First-principles data

## La2Ru2Si (C2/c)
r²SCAN results
stiffness matrix element C11: 138 GPa
stiffness matrix element C12: 68.2 GPa
stiffness matrix element C13: 86.7 GPa
stiffness matrix element C22: 89.9 GPa
stiffness matrix element C23: 87.9 GPa
stiffness matrix element C33: 167 GPa

## Ba7Pt5 (C2/m, monoclinic)
r²SCAN results
stiffness matrix element C11: 51.8 GPa
stiffness matrix element C12: 26.5 GPa
stiffness matrix element C13: 22.1 GPa
stiffness matrix element C22: 53.7 GPa
stiffness matrix element C23: 18.9 GPa
stiffness matrix element C33: 48.7 GPa

## GaSiTe (R-3m, rhombohedral)
r²SCAN+rVV10 results
stiffness matrix element C11: 110 GPa
stiffness matrix element C12: 28.1 GPa
stiffness matrix element C13: 10.7 GPa
stiffness matrix element C33: 41.4 GPa
stiffness matrix element C44: 14.3 GPa
stiffness matrix element C14: -1.4 GPa

## BaCaFeO6Sr (F-43m, cubic)
r²SCAN+U results
stiffness matrix element C11: 235 GPa
stiffness matrix element C12: 62.8 GPa
stiffness matrix element C44: 40.6 GPa

## Ge2OF5 (C2/m)
r²SCAN results
stiffness matrix element C11: 188 GPa
stiffness matrix element C12: 37.8 GPa
stiffness matrix element C13: 43.5 GPa
stiffness matrix element C22: 212 GPa
stiffness matrix element C23: 39.7 GPa
stiffness matrix element C33: 127 GPa

## Ca2Ga2In3 (C2/m, monoclinic)
r²SCAN results
stiffness matrix element C11: 77.6 GPa
stiffness matrix element C12: 27.2 GPa
stiffness matrix element C13: 28.2 GPa
stiffness matrix element C22: 93.4 GPa
stiffness matrix element C23: 24.6 GPa
stiffness matrix element C33: 93.7 GPa

## C17H11NdO11 (P-1, triclinic)
r²SCAN+rVV10 results
stiffness matrix element C24: -4.8 GPa
stiffness matrix element C25: -5.2 GPa
stiffness matrix element C26: 5.5 GPa
stiffness matrix element C34: -14.6 GPa
stiffness matrix element C35: 1.9 GPa
stiffness matrix element C36: -1.3 GPa

## ordered FeSe1.5S0.5 (Pm, monoclinic)
r²SCAN results
stiffness matrix element C11: 259 GPa
stiffness matrix element C12: 85.3 GPa
stiffness matrix element C13: 41.7 GPa
stiffness matrix element C22: 258 GPa
stiffness matrix element C23: 39.2 GPa
stiffness matrix element C33: 329 GPa

## BiGaIr2Nb2 (I-42d, tetragonal)
r²SCAN results
stiffness matrix element C11: 258 GPa
stiffness matrix element C12: 139 GPa
stiffness matrix element C13: 136 GPa
stiffness matrix element C33: 255 GPa
stiffness matrix element C44: 74.3 GPa
stiffness matrix element C66: 76.3 GPa

## ordered PtSn0.5Ge0.5 (Pmmn, orthorhombic)
r²SCAN results
stiffness matrix element C44: 59.4 GPa
stiffness matrix element C55: 23.0 GPa
stiffness matrix element C66: 57.6 GPa

## Ba3Cu2Ga3 (C2/m)
r²SCAN results
stiffness matrix element C44: 14.4 GPa
stiffness matrix element C55: 7.1 GPa
stiffness matrix element C66: 24.5 GPa
stiffness matrix element C15: -0.2 GPa
stiffness matrix element C25: -0.6 GPa
stiffness matrix element C35: -0.5 GPa

## NaFeP2O6F2 (P21/c)
r²SCAN+U results
stiffness matrix element C44: 20.4 GPa
stiffness matrix element C55: 22.5 GPa
stiffness matrix element C66: 23.1 GPa
stiffness matrix element C15: 3.0 GPa
stiffness matrix element C25: 7.8 GPa
stiffness matrix element C35: -4.4 GPa